At the DFT (LDA) level, cubic VCaO3 (Pm-3m) (remark: doubtful: it includes the strain energy of another functional's geometry) shows an energy of formation of -3.17 eV/atom.
According to DFT (r2SCAN), HfZrW4 (F-43m) (on the lattice of HfZrCo4) has a mean distance to the nearest neighbour of 2.549 Å and a mean distance from the W site to its 6 nearest neighbours of 2.411 Å.